Formula & Space group & System & Theory & Result \\
\hline
PdNiZn$_2$ & Pmmm & (110) surface plane, 8.6 Å film & DFT (PBE) & mean distance to the nearest neighbour 2.529 Å; distance between the film's outermost nuclei 6.804 Å; shortest distance between two atoms 2.445 Å \\
wurtzite lithium chloride & - & (10$\bar{1}$0) surface plane, 6.8 Å film & DFT (PBE) & mean distance to the nearest neighbour 2.296 Å; distance between the film's outermost nuclei 4.702 Å; shortest distance between two atoms 2.264 Å \\
HfZrNbN$_3$ & Imm2 & (010) surface plane, 9.0 Å film & DFT (PBE) & mean distance to the nearest neighbour 2.204 Å; distance between the film's outermost nuclei 7.081 Å; shortest distance between two atoms 2.134 Å \\
NaBaBi & P$\bar{6}$2m & (10$\bar{1}$0) surface plane, 7.4 Å film & DFT (PBEsol) & mean distance to the nearest neighbour 3.287 Å; distance between the film's outermost nuclei 6.039 Å; shortest distance between two atoms 3.214 Å \\
LuZr & Cm & (010) surface plane, 8.2 Å film & DFT (PBEsol) & mean distance to the nearest neighbour 3.070 Å; distance between the film's outermost nuclei 6.742 Å; shortest distance between two atoms 2.981 Å \\
gamma-gallium selenide & R3m & sheet, 2 layers & PBE+D3(BJ) & mean distance to the nearest neighbour 2.462 Å; height between the outermost atoms 12.76 Å; mean spacing of the layers 7.951 Å \\
Ruddlesden-Popper barium orthostannate & I4/mmm & (001) surface plane, 6.6 Å film & DFT-LDA & mean distance to the nearest neighbour 2.257 Å; distance between the film's outermost nuclei 4.054 Å; shortest distance between two atoms 2.027 Å \\
Cd$_2$HgSeTe$_2$ & P3m1 & (11$\bar{2}$0) surface plane, 9.0 Å film & r2SCAN meta-GGA & mean distance to the nearest neighbour 2.698 Å; distance between the film's outermost nuclei 7.562 Å; shortest distance between two atoms 2.589 Å \\
CsCl-type CsBr & Pm-3m & (110) surface, 6.0 Å film & DFT (PBEsol) & mean distance to the nearest neighbour 3.583 Å; distance between the film's outermost nuclei 2.913 Å; shortest distance between two atoms 3.583 Å \\
ZrSnSe$_4$ & P2/m & sheet, 2 layers & PBE+D3(BJ) & mean distance to the nearest neighbour 2.695 Å; height between the outermost atoms 9.294 Å; mean spacing of the layers 6.083 Å \\
tantalum pentoxide (Ta$_2$O$_5$) & Cmmm & (110) surface plane, 3.7 Å film & DFT (PBEsol) & mean distance to the nearest neighbour 1.888 Å; distance between the film's outermost nuclei 2.334 Å; shortest distance between two atoms 1.822 Å \\
Sc$_4$InN$_5$ & I4/mmm & (110) surface plane, 9.0 Å film & r2SCAN meta-GGA & mean distance to the nearest neighbour 2.205 Å; distance between the film's outermost nuclei 6.962 Å; shortest distance between two atoms 2.175 Å \\
aluminum arsenide (AlAs) & - & (110) film, about 14 Å thick, with N for the outermost As & DFT (PBEsol) & mean distance to the nearest neighbour 2.234 Å; height between the outermost atoms 10.63 Å; distance from a replaced site to the nearest atom of the rest of the film 1.858 Å \\
α-cristobalite silica & - & (100) surface plane, 7.6 Å film & DFT (PBE) & mean distance to the nearest neighbour 1.628 Å; distance between the film's outermost nuclei 4.600 Å; shortest distance between two atoms 1.622 Å \\
antimony selenide (Sb$_2$Se$_3$) & Pnma & sheet, 3 layers & PBE+D3(BJ) & mean distance to the nearest neighbour 2.681 Å; height between the outermost atoms 17.07 Å; mean spacing of the layers 5.915 Å \\
HfO2 & P-3m1 & sheet, 3 layers & PBE+D3(BJ) & mean distance to the nearest neighbour 2.099 Å; height between the outermost atoms 11.30 Å; mean spacing of the layers 4.682 Å \\
Pd$_2$GeSi & Pmn2$_1$ & (100) surface plane, 5.2 Å film & DFT (PBE) & mean distance to the nearest neighbour 2.438 Å; distance between the film's outermost nuclei 3.356 Å; shortest distance between two atoms 2.391 Å \\
2H graphite (carbon) & - & sheet, 5 layers & rev-vdW-DF2 & mean distance to the nearest neighbour 1.425 Å; height between the outermost atoms 13.37 Å; mean spacing of the layers 3.341 Å \\
cupric oxide (CuO) & P4$_2$/mmc & (101) surface plane, 10.2 Å film & DFT (PBE) & mean distance to the nearest neighbour 1.901 Å; distance between the film's outermost nuclei 8.743 Å; shortest distance between two atoms 1.845 Å \\
ReSTe & F$\bar{4}$3m & (001) surface plane, 10.0 Å film & DFT (PBEsol) & mean distance to the nearest neighbour 2.449 Å; distance between the film's outermost nuclei 8.114 Å; shortest distance between two atoms 2.272 Å \\
Ti$_2$GaSeS$_2$ & C2 & (100) surface plane, 3.5 Å film & DFT (PBEsol) & mean distance to the nearest neighbour 2.440 Å; distance between the film's outermost nuclei 3.006 Å; shortest distance between two atoms 2.368 Å \\
SnSeS & Imma & (110) surface plane, 8.0 Å film & r2SCAN meta-GGA & mean distance to the nearest neighbour 2.562 Å; distance between the film's outermost nuclei 6.038 Å; shortest distance between two atoms 2.477 Å \\
Ba$_2$SrSi$_6$ & P$\bar{3}$m1 & (11$\bar{2}$0) surface plane, 8.0 Å film & DFT (PBEsol) & mean distance to the nearest neighbour 2.711 Å; distance between the film's outermost nuclei 6.674 Å; shortest distance between two atoms 2.347 Å \\
β-tin & I4$_1$/amd & (110) surface plane, 4.2 Å film & DFT (PBE) & mean distance to the nearest neighbour 2.953 Å; distance between the film's outermost nuclei 1.924 Å; shortest distance between two atoms 2.953 Å \\